With r2SCAN+rVV10, we obtain for SSe₃Sn₃Te₂ (space group P3m1) (P3m1 configuration, 0% heteroatomic pairs) (remark: doubtful: it includes the strain energy of another functional's geometry) an E_form of -0.33 eV/atom.
With PET-OMat-S (machine-learned potential), we obtain for Al₃NbNi₂ (space group P4/mmm) an E_form of -0.56 eV/atom.
Calculations on SrBaHf2O6 (space group P4/mmm) with PBEsol yield an E_form of -3.39 eV/atom.
Calculations on CrCu₃ (space group Pm-3m) with BEEF-vdW (remark: not the ground state) yield an E_form of 0.21 eV/atom.